Calculated properties

[r2SCAN] Li2Th3Si3H (space group P-62m, No. 189): mass per unit volume = 7.02 g cm⁻³, energy of cohesion = 4.64 eV atom⁻¹, total DOS at the Fermi energy = 0.406 per eV per atom
[LDA] TaSeS (space group R3m, No. 160): net magnetization = 0.00 μB/atom
[HSE06] Ba2HfTiO6 (space group Amm2, No. 38): calculated min. direct gap = 4.71 eV
[HSE06] LiW2N4H3 (space group Pm, No. 6): calculated min. direct gap = 2.77 eV
[HSE06] ordered Hg0.25Zn0.75O (space group P21, No. 4): calculated band gap Eg = 2.01 eV
[HSE06] CuCd2AlTe4 (space group I-42m, No. 121): calculated band gap Eg = 1.81 eV
[r2SCAN] VFeP (space group Pnma, No. 62): rms electron velocity at the Fermi level = 1.06 10⁵ m/s
[r2SCAN+rVV10] Cs2LiAlH6 (space group Fm-3m, No. 225): atomic volume = 14.8 Å3/atom
[r2SCAN] Lu2PdPt (space group Fm-3m, No. 225): E_form = -1.16 eV atom⁻¹
[r2SCAN+rVV10] Sr2Se2S (space group I41md): mass per unit volume = 4.65 g cm⁻³, formation energy with respect to competing phases = 98 meV/atom, energy of cohesion = 4.33 eV atom⁻¹
[r2SCAN+rVV10] 1T-ZrSe2: mass per unit volume = 5.38 g cm⁻³, formation energy with respect to competing phases = -127 meV/atom, energy of cohesion = 5.36 eV atom⁻¹; vs experiment: density = 5.47 g/cm³, cohesive energy = 5.09 eV per atom (heats of formation)
[r2SCAN] Mg2CuAl3 (space group P63/mmc, No. 194): width of the spectral range with hyperbolic behavior = 0.00 eV, CIELAB chroma C*ab = 1, L* = 90, color coordinate a* = 0.00, CIELAB b* = -1, minimum principal-axis plasma energy ħω_p,min = 4.26 eV
[r2SCAN+rVV10] Rb2ZrF6 (space group P-3m1, No. 164): E_form = -3.71 eV atom⁻¹
[r2SCAN] OsO2Cl (space group Cmcm, No. 63): mass per unit volume = 6.19 g cm⁻³, formation energy with respect to competing phases = 75 meV/atom, energy of cohesion = 4.66 eV atom⁻¹, total DOS at the Fermi energy = 0.50 per eV per atom
[r2SCAN+rVV10] Sr2PbO3 (space group Immm, No. 71): net magnetization = 0.00 μB/atom
[r2SCAN+rVV10] beta-GaSe (space group P63/mmc, No. 194): mass per unit volume = 5.04 g cm⁻³, formation energy with respect to competing phases = -90 meV/atom, energy of cohesion = 3.54 eV atom⁻¹; vs experiment: density = 5.03 g/cm³ (hexagonal)
[r2SCAN] LiPdZnIn (space group F-43m, No. 216): r2SCAN electron-phonon resistivity at 300 K in the lowest-resistivity direction = 6.99 μΩ-cm, r2SCAN electrical resistivity anisotropy ratio (max/min) = 1, phonon-limited resistivity at 77 K from the Ziman formula (r2SCAN) = 1.37 μΩ-cm, temperature coefficient of the phonon-limited resistivity at 300 K in r2SCAN = 0.353 % per K, electron transport lifetime τtr at 300 K (Drude model, r2SCAN) = 10.3 fs, plasma energy ħω_p (r2SCAN) = 8.23 eV
[PBE] BaCaGe (space group P63/mmc): E_form = -0.49 eV atom⁻¹
[HSE06] AuSbBr4 (space group C2): calculated band gap Eg = 2.84 eV
[r2SCAN] SrRhHgH (space group P-6m2, No. 187): net magnetization = 0.00 μB/atom
[r2SCAN+rVV10] CdSb (space group Pbca, No. 61): conduction-band density of states effective mass = 0.64 m₀, minimum directional electron effective mass = 0.15 m₀, maximum directional electron effective mass = 0.18 m₀, energy separation to the next conduction band at the CBM = 0.55 eV, hole density-of-states effective mass = 0.44 m₀, effective hole mass mh* along the direction of smallest mass = 0.13 m₀; vs experiment: electron mass = 0.15 m_e (density-of-states), hole mass = 0.1 m_e (300 K)
[Boltzmann equation in r2SCAN] BaZn7S8 (space group P-4m2, No. 115), temperature: 300: κl,avg (300 K, phonon BTE, r2SCAN) = 5.16 W/(m K), mean fractional phonon linewidth ⟨Γ/ω⟩ at T = 300 K from r²SCAN = 2.2 %, wave-like tunneling fraction of the lattice thermal conductivity at 300 K from the Boltzmann transport equation with r2SCAN = 6 %
[r2SCAN] Li2CeP2 (space group P-3m1): atomic volume = 19.9 Å3/atom
[anisotropic Eliashberg theory in PBEsol] NaCuH3 (space group Pm-3m, No. 221): critical temperature within the anisotropic Migdal–Eliashberg formalism = 3.5 K